Calculated properties

CeMoO4 (space group C2/c) by r2SCAN+U → calculated E_gap 0.35 eV
(001) monoclinic Br2 Hg2 S2 Sn1 surface (space group P21/c) by r2SCAN+rVV10 → E_surf 0.31 J m⁻²
rhombohedral Ge1 Ni1 O3 (space group R-3) by r2SCAN+U → compression modulus 216 GPa
tetragonal Al1 Fe4 Si3 (space group P4/mmm), O interstitial defect (O_i) by r2SCAN → binding energy (BE) of one additional O atom -0.17 eV, relaxation volume Ω_rel of an interstitial oxygen atom 9.4 Å³, change in total cell magnetisation on addition of one oxygen atom 0.89 μB
hexagonal La2 O9 Si3 (space group P63/m) by r2SCAN → ρ 4.16 g cm⁻³, decomposition energy (negative if stable) 42 meV/atom, cohesive energy 6.72 eV atom⁻¹
(112) orthorhombic Fe3 Ga2 Mn3 surface (space group Pmmm) by r2SCAN → E_surf 1.74 J m⁻²
tetragonal Al2 Bi1 Sb1 (space group I-42d) by r2SCAN+rVV10 → A({001})/A_total from the Wulff construction 0.0 %
(11-20) rhombohedral Ca4 Ir1 O6 surface (space group R-3c) by the study of adsorption in HSE06 (starting from r2SCAN's structures) → E_ads(H) from HSE06 -1.11 eV